ZrCl$_4$ on hydroxylated MgO(111) (13.1 μ-OH per nm²) (undissociated, 1.09 molecules/nm²) was studied in r2SCAN+rVV10, where its surface deformation energy equals 1.55 eV, its adsorbate distortion energy equals 3.24 eV, its interaction energy between the distorted adsorbate and distorted surface equals -7.42 eV, its non-local van der Waals contribution to the adsorption energy equals -0.55 eV, its adsorption ΔZPE equals 0.03 eV and its highest adsorbate harmonic frequency equals 316 cm⁻¹. Pt(MeCp)Me3 adsorbed on bare Ru(0001) (coverage 0.99 per nm², intact) was studied in r2SCAN+rVV10 (remark: partly dissociated, with a bond stretched by over 18%; at best metastable, as a reacted form is lower in r2SCAN+rVV10), where its surface deformation energy equals 0.15 eV, its adsorbate distortion energy equals 5.59 eV and its interaction energy between the distorted adsorbate and distorted surface equals -8.36 eV. iPrOH adsorbed on hydroxylated monoclinic HfO2(001), with 7.6 bridging OH per nm² (undissociated, 0.95 molecules/nm²) was studied in r2SCAN+rVV10, where its surface deformation energy equals 0.35 eV, its adsorbate distortion energy equals 0.06 eV, its interaction energy between the distorted adsorbate and distorted surface equals -1.69 eV and its non-local van der Waals contribution to the adsorption energy equals -0.34 eV. Within r2SCAN+rVV10, SiMe3Cl adsorbed on bare ZrN(100) (coverage 0.73 per nm², intact) (remark: the program warned about an electronic state; at best metastable, as a reacted form is lower in r2SCAN+rVV10) is found to have a surface deformation energy of 0.02 eV, an adsorbate distortion energy of 0.09 eV, an interaction energy between the distorted adsorbate and distorted surface of -0.95 eV and a non-local van der Waals contribution to the adsorption energy of -0.44 eV.